cubic gallium phosphide [F4̄3m], full screw dislocation, Burgers vector b = 1/2⟨110⟩, ξ = ⟨110⟩, lowest-energy core configuration among those tried, dipole supercell, d_core–core = 19 Å | HSE06 on r2SCAN geometries (remark: this method missed its lab check) | HOMO position above bulk Ev, bulk bandgap 2.23 eV: 0.16 eV